First-principles data

When the band of the rock of NH2 bonded to Si (one mode per cell) at the reacting site after the step NH3(g) → NH2* + H* (at two bonded surface atoms (bare Si and bare Si)) on otherwise H-passivated (110) surface of Si (cell area 1.3 nm²) is calculated with r2SCAN+rVV10 (remark: not checked against measurements; this method's intensities are noisy on Si and Ge, and weak ones by twofold or more; the product may have lower forms), the integrated IR absorption intensity per cell, polarised along the surface normal is 0.0 km/mol.

We ran DFT-PBEsol on the band of the O-H stretch of OH bonded to Si (2 modes per cell) at the reacting site before the step O-H* + Mo(NtBu)2(NMe2)2 → O-Mo(NtBu)2(NMe2)* + HNMe2 on alpha-cristobalite SiO₂ (101) surface carrying 4.9 × 10¹⁴ single silanols/cm² (cell area 1.6 nm²) (remark: not checked against measurements; rough, from few k-points) and found that its in-plane IR intensity per cell (x + y) is 790 km/mol.

We ran DFT-PBEsol on the band of the antisymmetric Mo-F stretch of F bonded to Mo (mixed with the wag of NH2 bonded to Si; motion of the slab's own bonds; 5 modes per cell) at the reacting site before the step N-MoF5* + N2H4 → N-MoF4(NHNH2)* + HF (earlier: MoF6 binds at N-H and loses F as HF; one surface proton had also moved) on (0001) surface of β-Si₃N₄ bearing 6.0 NH₂ and 6.0 NH per square nanometer (cell area 1.5 nm²) (remark: not checked against measurements; less sure, as it couples to atoms that were held; rough, from few k-points) and found that its in-plane IR intensity per cell (x + y) is 770 km/mol.